We ran PBE+rVV10L on cubic Ta4CP3 [Pm-3m] (remark: doubtful: it includes the strain energy of another functional's geometry) and found that its enthalpy of mixing ΔH_mix from the Fm-3m end members TaC and TaP is 237.0 meV/atom.
We ran PET-OMat-S (machine-learned potential) on Ta4C3P [Pm-3m] (remark: doubtful: the cell and its end members may not have kept one structure) and found that its enthalpy of mixing ΔH_mix from the Fm-3m end members TaC and TaP is 277.3 meV/atom.